{"formula": "cubic Cu", "sg": "No. 225", "case": "substitutional Mo-P pair (both on Cu sites), cell with 108 lattice sites, actual separation 3.58 Å, nominal site separation 3.57 Å, 4 mutual host neighbours", "xc": "r2SCAN", "change in the relaxation volume on pairing [Å³]": 0.2, "largest displacement of a host atom [Å]": 0.05, "Bader charge of Mo [e]": 0.54, "shortest Mo-Cu distance [Å]": 2.56, "displacement of Mo off the lattice site [Å]": 0.03, "Bader charge of P [e]": -0.54}
{"formula": "cubic Al", "sg": "No. 225", "case": "substitutional-interstitial Mo-H pair (Mo on the Al site), cell with 108 lattice sites, defect–defect distance 1.77 Å, 3 bridging host atoms, H 3-fold coordinated to Al", "xc": "r2SCAN", "change in the relaxation volume on pairing [Å³]": 0.2, "largest displacement of a host atom [Å]": 0.13, "Bader charge of Mo [e]": -1.45, "shortest Mo-Al distance [Å]": 2.78, "displacement of Mo off the lattice site [Å]": 0.00, "Bader charge of H [e]": -1.05}